Computed values

| Compound | Space group | System | Theory | Remark | E − E(P4/mmm, form 1) [meV atom⁻¹] |
|---|---|---|---|---|---|
| RhPdIn₂ | P4/mmm | input structure: variant 2 in space group P4/mmm | vdW-DF-cx | doubtful: it includes the strain energy of another functional's geometry | -4.64 |
| cubic double perovskite Sr₂AlTaO₆ | - | - | SCAN | doubtful: it includes the strain energy of another functional's geometry | -48.31 |